Formula & Space group & Functional & Result \\
\hline
Na15Sn4 & I-43d, #220 & r2SCAN & formation energy per atom -0.2 eV atom⁻¹ \\
RbPtH & P4/mmm, #123 & r2SCAN+rVV10 & D_calc 7.52 g/cc; signed distance to the hull of all other phases (positive above) 269 meV per atom; cohesive energy (E_coh) 3.17 eV atom⁻¹ \\
LiCu2VSe4 & P-42m & PBEsol & average fractional linewidth Γ/ω at room temperature from the phonon BTE with PBEsol force constants 2.0 %; PBEsol lattice thermal conductivity along the least conductive direction at room temperature 2.65 W/m·K; PBEsol ratio of κph along the most conductive direction to κph along the least conductive at room temperature 2.7; lattice thermal conductivity along the most conductive direction at room temperature from the Boltzmann transport equation with PBEsol 7.20 W/m·K; PBEsol BTE phonon MFP at 50% thermal conductivity accumulation at room temperature 71.5 nm; κl,avg (300 K, isotopically pure, BTE, PBEsol) 5.78 W/m·K \\
LaCuGe2 & Cmcm, #63 & r2SCAN, from the Fermi surface & mean plasma energy ħω_p 3.47 eV \\